{"compound": "Au2Al2SSe3", "space_group": "C2", "method": "PBEsol", "calculated energy gap [eV]": 1.59}
{"compound": "Li2InAlSe2S2", "space_group": "C2", "method": "HSE06", "mean atomic volume [A^3/atom]": 22.6}
{"compound": "Ca2PdCuP2", "space_group": "P-6m2", "method": "MS1", "mean atomic volume [A^3/atom]": 19.5}
{"compound": "VMn3Ge2C2", "space_group": "P3m1", "method": "r2SCAN", "remark": "without LO-TO splitting", "highest optical phonon frequency at Γ [cm⁻¹]": 634}